Within GGA-PBEsol, Pd_2 on clean GaN(10-10) (most favorable adsorption geometry found, cluster unreacted with the surface) (remark: the same calculation in r2SCAN+rVV10 missed its lab check) is found to have a cluster binding energy per atom vs. separated adatoms on the surface (positive = bound) of 0.21 eV, a dissociation energy for loss of one atom as an isolated adatom of 0.42 eV, an energy per atom relative to the bulk metal of 1.35 eV and a cohesive energy per atom of the adsorbed cluster, including its bonding to the surface, vs. free atoms (positive = bound) of 3.09 eV.